First-principles data

| compound | space group | method | result |
|---|---|---|---|
| Ge1 Sb1 Te1 | P-3m1 | vdW-DF3-opt2 | mean atomic volume 29.0 Å3/atom |
| La2 O5 Sb1 | P-1 | r2SCAN+rVV10 | theoretical energy band gap 3.31 eV |
| Ge3 Mn3 Ta1 Ti2 | Amm2 | DFT-PBEsol | G-modulus 94 GPa; E-modulus 242 GPa |
| Sc2WNiOs4B2 | P4/mbm | DFT (r2SCAN) | net spin moment 0.00 μB per atom |